1. cubic GaSb, titanium interstitial: r²SCAN+rVV10 distance from the Ti atom to its nearest neighbour, Ga (charge +2) 2.73 Å